PET-OMat-S (machine-learned potential) predicts that HfW$_2$TiSi$_4$ [Pm] has a bulk modulus K of 181 GPa.
r2SCAN+D3(BJ) predicts that simple cubic Bi [Pm-3m] has a density of states within about 0.2 eV of the Fermi energy of 0.538 states/eV per atom.